Simulation summary

DFT-LDA gives wurtzite-stannite Ag2ZnSnS4 (remark: doubtful: it includes the strain energy of another functional's geometry) an energy per atom referenced to the I-4 structure of 10.62 meV per atom.
DFT (PBE) predicts that ZnIn2Se4 in Fd-3m has an energy per atom referenced to the I-4 structure of 64.25 meV per atom.
DFT (PBE) gives AlPO4 in P21 an energy per atom referenced to the I-4 structure of 2.79 meV per atom.
MACE-MPA-0+D3(BJ) (machine-learned potential) predicts that orthorhombic LiH2N in Pccn has an energy per atom referenced to the I-4 structure of 20.67 meV per atom.
DFT (PBE) gives Cu2ZnSnS4 in Pmn21 an energy per atom referenced to the I-4 structure of 8.61 meV per atom.